When Ca5MnO6 in C2/m is calculated with r²SCAN+U, the average spin moment m$_{s}$ per Mn site including the moments it induces is 5 μB.
We ran r2SCAN on InNZr$_{4}$ in No. 10 and found that its electronic density of states at the Fermi level N(E$_{F}$) is 0.56 per eV per atom.
We ran r2SCAN on Hf$_{6}$RuSi$_{2}$ in No. 189 and found that its calculated E$_{g}$ is 0.00 eV.
When Cs$_{2}$F$_{2}$H$_{4}$Si in No. 12 is calculated with r2SCAN, the hole mass along the b-axis is 1.2 m_e, the valence-band hole effective mass at an angle of 13° to the reciprocal axis c* is 1.6 m_e and the hole eff. mass (13° from a) is 6.4 m_e.